Calculated properties

Within B2GP-PLYP-D3(BJ)//ωB97X-D3(BJ), the gas-phase dissociative ionization e⁻ + RuEt(CO) → RuEt⁺ (rearranged) + CO + 2 e⁻ (remark: not checked against measurements) is found to have a 0 K thermochemical threshold energy of 9.31 eV.
Within optB88-vdW//rev-vdW-DF2, dissociation of adsorbed H2 into 2 adsorbed H atoms on Ru(0001) (remark: not checked against measurements) is found to have a reaction energy relative to isolated adsorbed species, without coadsorbate interactions of -0.67 eV.
An O atom (bonded to 3 In; 2.46 Å from the defect) at an O vacancy (charge 0; the missing O was bonded to 4 In; nearest metals In at 2.0 Å, In at 2.1 Å, In at 2.3 Å, In at 2.4 Å and In at 3.5 Å) in a-InZnO (In:Zn = 5:1) was studied in r²SCAN (remark: not checked against measurements; a learned potential made the glass; it may ionize in a larger cell; with the core hole its sign may differ), where its initial-state chemical shift of the O 1s binding energy from its mean in the defect-free film equals 0.48 eV and its O 1s BE shift (initial state only, same atom, defective minus pristine) equals 0.35 eV.
Within CCSD(T)//ωB97X-D3(BJ), Cl⁺ fragment ion production via e⁻ + C2F5Cl → C2F5 + Cl⁺ + 2e⁻ in the gas phase (parent molecule: chloropentafluoroethane) is found to have a 0 K thermochemical threshold energy of 16.52 eV.
Within r2SCAN+rVV10, the reaction GeCl4(g) + H* → GeCl3* + HCl(g) (exchange with a surface group; the two bonds swap partners) at a surface Si atom on Si(001) surface with a 2×1 surface unit cell and H termination (2.36 nm² simulation cell) (remark: not checked against measurements) is found to have an E_ads before reaction (negative = bound) of -0.32 eV, an energy of reaction between isolated reactants and isolated products of -0.25 eV, a reaction energy ΔE, separated reactants → adsorbed products (before desorption) of -0.42 eV and a desorption energy of the gas-phase product of 0.17 eV.
C2H5 on Al/Ni-terminated NiAl(110) with 4.3 preadsorbed CN per nm² (periodic surface cell of 0.94 square nanometres) was studied in rev-vdW-DF2 (remark: this method missed its lab check on clean surfaces; the search may have missed a lower arrangement of the layer), where its formation energy w.r.t. CH4(g) + H2(g) equals 1.38 eV and its change in E_ads with respect to the pristine surface (positive = less strongly bound) equals -0.12 eV.
Within r2SCAN molecular dynamics, the recoil ejection of H from the surface of amorphous SiO2 with 1.4 free OH groups per nm² (outward normal impulse on an outermost hydrogen atom bound to 1 surface oxygen atom, 1.45 nm² simulation cell at 0 K) (remark: not checked against measurements; a learned potential made the glass; from the kinematics of one elastic head-on hit from behind, so not a sputtering threshold) is found to have a lowest helium-ion bombardment energy capable of producing the threshold recoil of 11.0 eV, a lowest neon-ion bombardment energy capable of producing the threshold recoil of 38.9 eV, a lowest argon-ion bombardment energy capable of producing the threshold recoil of 73.4 eV, a lowest krypton-ion bombardment energy capable of producing the threshold recoil of 150 eV, a lowest xenon-ion bombardment energy capable of producing the threshold recoil of 233 eV and an electron beam energy at the knock-on threshold of 3.23 keV.
the gas-phase ion-pair formation e⁻ + GeMe(OMe)2 → Ge(OMe)2⁺ (rearranged) + CH3⁻ + e⁻ was studied in B2GP-PLYP-D3(BJ)//ωB97X-D3(BJ) (remark: not checked against measurements), where its 0 K thermochemical threshold energy equals 9.88 eV.
ring-C6 adsorbed on Si-terminated Mo3Si(110) (ring-C6: a ring of bare carbon atoms) was studied in rev-vdW-DF2, where its Bader net charge Q_ads equals -3.24 e, its ΔWF on adsorption, 1.35 nm² per adsorbate equals 0.16 eV and its largest harmonic frequency of the adsorbed species equals 1234 cm-1.
wurtzite AlN with 50% Sc on the cation sublattice ((0001) epitaxial film, +1% biaxial strain, alloy modeled by one Al24Sc24N48 SQS) was studied in r²SCAN (remark: not checked against measurements), where its static dielectric constant in the c-plane, strain-clamped equals 10.43 and its c-axis static dielectric constant, strain-clamped equals 19.92.
The reaction O-[C3H9Si]* + Hf(NMe2)4 → O-Hf(NMe2)3* + [C3H9Si]NMe2 (Hf(NMe2)4 = tetrakis(dimethylamido)hafnium) at a full inhibitor layer of methoxytrimethylsilane (bound by SiMe3(OMe) + H* → SiC3H9* + CH4O; 2.5 per nm²) on a-HfO2 slab with 6.7 surface OH per nm² (1.19 nm² periodic slab model) was studied in r2SCAN+rVV10 (remark: an unconfirmed saddle; one patch of a glass that a learned potential made; other bonds change too), where its Bader atomic charge of the O atom taking part in the reaction, at the transition state equals -1.54 e, its Bader atomic charge of the Si atom taking part in the reaction, at the transition state equals 2.94 e, its Bader atomic charge of the Hf atom taking part in the reaction, at the transition state equals 2.47 e and its Bader atomic charge of the N atom taking part in the reaction, at the transition state equals -1.28 e.
Within transition-state theory on rev-vdW-DF2//r2SCAN+rVV10 (no better than guessing on published processes), the initial uptake of RuO4 after the inhibitor bis(dimethylamino)dimethylsilane (100 Pa; a layer with a one-molecule gap in each cell wherever it stays, which leaves SiOCH with none) on bare Ru(0001) vs. methylated a-SiO2 as a SiOCH model (2.8 nm⁻² Si-CH3, 1.4 nm⁻² OH) (P_prec = 10 Pa) (remark: this method missed its lab check on sticking probabilities; first steps on ideal surfaces, not a film's selectivity; one patch of a glass that a learned potential made; the slab may have a lower form; this approach missed its lab check on selectivity; uptake on Ru(0001) may be too high; uptake on SiOCH may be too low) is found to have a log10 of the ratio of the uptake rate on Ru(0001) to that on SiOCH at 150 °C of 13.8, a log10 of the ratio of the uptake rate on Ru(0001) to that on SiOCH at 250 °C of 11.9 and a log10 of the ratio of the uptake rate on Ru(0001) to that on SiOCH at 350 °C of 10.6.
An N atom (in C6H18N3Ti; bonded to 2 C and Ti) of the adsorbed product of the step Ti(NMe2)4 → Ti(NMe2)3* + NMe2* on bare W(110) (coverage 0.88 per nm²) was studied in PBEsol ΔSCF on r2SCAN+rVV10 geometries (remark: not checked against measurements; the product may have lower forms), where its N 1s binding energy shift with respect to N bound to 2 C and one Ti in gas-phase TDMAT (work function of the adsorbate-free surface added) equals -0.16 eV.
Randomly distributed substitutional Li on Al sites in Al3Li (space group #221) (5.8 defects per 100 lattice sites, i.e. 8% of the Al sublattice, static lattice, directionally averaged) was studied in LDA + Kubo-Greenwood on PBEsol geometries (remark: not checked against measurements), where its residual electrical resistivity equals 16.0 μΩ·cm and its residual electrical resistivity normalized by defect concentration equals 2.8 μΩ cm per % of sites.
Within r2SCAN + transition-state theory, oxygen vacancy in amorphous In–Ga–Zn–O (In:Ga:Zn = 2:1:2) (independent structural model 7 with 161 atoms) (remark: a learned potential made the glass; not checked against measurements) is found to have an Ea(D) of the defect (q = +2, 100–400 °C) of 1.38 eV and an Arrhenius pre-exponential of the diffusivity as log10(D0 in cm²/s), q = +2, T = 100–400 °C of -0.8.
An In atom (neighbours O at 2.17, 2.17, 2.23, 2.24, 2.27 and 2.62 Å; H at 2.00 Å; nearest metal In at 3.29 Å; 2.0 Å from the defect) at an O vacancy holding one H (charge +1; as H on metal; the missing O was bonded to 3 In; nearest metals In at 2.0 Å, In at 2.1 Å, In at 2.2 Å, In at 3.7 Å and In at 3.7 Å) in a-InGaO (In:Ga = 3:1) was studied in r²SCAN (remark: not checked against measurements; a learned potential made the glass; without the cell's charged background, about 0.2 eV higher per unit of positive charge; with the core hole its sign may differ), where its initial-state chemical shift of the In 1s binding energy from its mean in the defect-free film equals 0.49 eV and its In 1s BE shift (initial state only, same atom, defective minus pristine) equals 0.66 eV.
Within HISS, a defect pair of the aluminum vacancy and beryllium replacing aluminum in wurtzite AlN (spin-polarized, total moment 0 μB at charge state -2 and 1 μB at charge state -3) (remark: the spin is unsure; may be a broken-symmetry spin state; the pair isn't bound at some charges; such values missed their lab check) is found to have an emission FWHM at 0 K for electron capture in charge state -2 of 0.60 eV and a FWHM at 0 K of the luminescence from hole capture by a centre of charge -3 of 0.58 eV.
Within PBE0-D3(BJ)//ωB97X-D3(BJ), the gas-phase dissociative electron attachment e⁻ + CH2SiH3 → SiH3CH + H⁻ (parent molecule: silylmethyl radical) (remark: not checked against measurements) is found to have a 0 K thermochemical threshold energy of 3.74 eV.
a pair of neutral V and Cr atoms in vacuum (lowest state found, E(AB) − E(A) − E(B)) was studied in scalar-relativistic MP2 (remark: not checked against measurements; less sure, as one determinant describes the pair poorly; far from CCSD(T), as second order isn't enough), where its interaction energy at a separation of 1.3 Å equals -5.716 eV, its interaction energy at a separation of 1.4 Å equals -10.76 eV and its interaction energy at a separation of 1.5 Å equals -10.79 eV.
The reaction Al(CH3)2* + F* → Al vacancy + AlF(CH3)2(g) at a top Al atom (originally bonded to 5 F) on α-AlF3(01-12) at its fivefold site (1.92 nm² cell) was studied in r2SCAN+rVV10 (remark: not checked against measurements), where its E_des of the etch product equals 3.33 eV.
Within LAK ΔSCF on r2SCAN geometries, an O atom (of a hydroxyl; neighbours Ga at 1.97 Å (which has 4 O), In at 2.24 Å (5 O), Zn at 2.31 Å (5 O); H at 0.966 Å; 0.97 Å from the defect) at interstitial H (charge +1; as a hydroxyl; nearest metals Ga at 2.4 Å, In at 2.6 Å, Zn at 2.8 Å, Ga at 3.2 Å and Zn at 3.3 Å) in low-density amorphous structure of InGaZnO4 at 4.75 grams per cubic centimetre (remark: a learned potential made the glass; without the cell's charged background, about 0.2 eV higher per unit of positive charge) is found to have an O 1s BE shift vs. mean O BE of the defect-free film of 2.04 eV.
A surface Rh atom (bonded to 9 Rh, and to O of the adsorbate; 0.1 Å above the adsorbate-free surface's top heavy atom; one of 4 alike) beside reacted RuO4 (split into O3Ru (on Rh) and O (on Rh)) on bare Rh(111) (coverage 1.01 per nm²) was studied in r2SCAN+rVV10 (remark: other products may be lower), where its shortest Rh–Rh bond length equals 2.63 Å, its longest Rh–Rh bond equals 2.82 Å and its distance from surface Rh to the bonded O atom of the adsorbate equals 1.97 Å.
The band of the N-H stretch of hydrogen-bonded NH bonded to two Si (one mode per cell) at the reacting site after the step N-HfCl3* + NH3 → N-HfCl2(NH2)* + HCl (earlier: HfCl4 binds at N-H and loses Cl as HCl) on β-Si3N4(0001) with 6.0 NH2/nm² and 6.0 NH/nm² (slab model with a cell area of 1.5 nm²) was studied in rev-vdW-DF2 (remark: not checked against measurements; the product may have lower forms), where its per-cell infrared absorption intensity for light polarized normal to the surface equals 42 km/mol.
The oxygen vacancy in rutile GeO2 (space group #136) (charge state +2) was studied in r²SCAN, where its mean QTAIM charge q(Ge) of 2 atoms 2.1 Å from the centre of the defect equals 2.51 e, its QTAIM charge of a single Ge atom 2.2 Å away from the defect centre equals 2.50 e, its QTAIM charge of a single O atom 2.2 Å away from the defect centre equals -1.25 e, its mean QTAIM charge q(O) of 8 atoms 2.6 Å from the centre of the defect equals -1.27 e, its mean QTAIM charge q(O) of 2 atoms 2.9 Å from the centre of the defect equals -1.27 e and its mean QTAIM charge q(O) of 2 atoms 3.2 Å from the centre of the defect equals -1.29 e.
BaAg2Sn2 (space group #139) (structure optimized with r2SCAN) was studied in r2SCAN + Boltzmann transport with a constant mean free path (remark: this method missed its lab check; the bands' parts of the mean Hall coefficient nearly cancel, so unequal scattering could change even its sign), where its low-field ordinary Hall constant at 295 K for a field applied along the a direction (positive if hole-like) equals 0.914 ×10⁻¹⁰ m³/C, its low-field ordinary Hall coefficient RH at 295 K for B ∥ c equals -0.519 ×10⁻¹⁰ m³/C and its ordinary RH at 295 K (low-field limit, directional average, negative if electron-like) equals 0.436 ×10⁻¹⁰ m³/C.
Within r2SCAN+rVV10, a vacuum-separated HfO2 (100) slab containing 6 cation planes and constructed from the non-centrosymmetric orthorhombic structure (space group Pca2_1) (2 Y_Hf (top cation layer) + 1 V_O per 1×2 cell, cell area 51 Å², clean slab, polar axis ∥ [001]) (remark: this method missed its lab check; the doped film is only metastable; the doped film is only metastable with the dopants in the middle) is found to have an E_seg (vs. film center, negative = favorable) of -0.665 eV per Y.
the gas-phase reaction AlCl2(Me-amd) → AlCl(Me-amd) + Cl (Me-amd: N,N'-dimethylacetamidinato) was studied in ωB97M(2)//PBE0-D3(BJ) (remark: not checked against measurements; a structure keeps a stray imaginary mode), where its bond dissociation energy at 298 K (as an enthalpy) equals 519.4 kJ/mol.
the gas-phase dissociation SiMe2(NH2) → SiMe(NH2) + CH3 was studied in CCSD(T)//ωB97X-D3(BJ) (remark: not checked against measurements), where its bond dissociation energy at 0 K equals 2.03 eV.
Al-Nb co-doped m-Hf0.5Zr0.5O2 (P21/c), 12.5 cat% Al and 12.5 cat% Nb (zero stress, one Hf12Zr12Al4Nb4O64 special quasirandom structure (SQS)) was studied in r2SCAN+rVV10, where its monoclinic cell angle equals 98.3 ° and its cell volume divided by the number of cation sites equals 33.62 Å³.
Within r2SCAN+rVV10, adsorbed N2 on unpassivated Ge(100) with a p(2×2) buckled-dimer reconstruction (molecular adsorbate, areal density 0.78 nm⁻²) is found to have a min. nonbonded d(N···Ge), N in adsorbate, Ge in surface of 2.98 Å and a largest change in N–N bond distance upon adsorption of 0.001 Å.
Within optB88-vdW//rev-vdW-DF2, the reaction CHCHCC* → C2H2* + C2* on Si-terminated CoSi2(111) (remark: the same calculation in rev-vdW-DF2 missed its lab check) is found to have a reaction barrier measured from the adsorbed reactant of 1.07 eV.
Within LAK on r2SCAN geometries, an O atom (bonded to 4 In at 2.11 to 2.28 Å) in amorphous In-Ga-Zn-O (In:Ga:Zn = 2:1:1) (undefected host, quenched structure no. 4) (remark: such values missed their lab check; a learned potential made the glass; the sign means little, as η is near 1) is found to have an oxygen-17 quadrupolar coupling C_Q of -2.26 MHz.